First-principles data

Task: estimate the DD-RSH-CAM result for palladium at an interstitial site (Pd_i) in indium aluminum nitride InAl7N8 (Cm) (alloy with ordered site occupancies).
Answer: distance from the Pd atom to its nearest neighbour, N (charge +4) 2.08 Å, distance from the Pd atom to its nearest neighbour, N (charge +3) 2.05 Å, distance from the Pd atom to its nearest neighbour, N (charge +2) 2.12 Å, distance from the Pd atom to its nearest neighbour, N (charge +1) 2.01 Å and distance from the Pd atom to its nearest neighbour, N (charge 0) 2.01 Å